Computed values

When monoclinic C8H6CuN3 [No. 14] is calculated with r²SCAN+rVV10, the me* is 3.20 m0. We ran r²SCAN+rVV10 on Ca2NiCu [R3m] and found that its DOS at EF is 0.68 per eV per atom.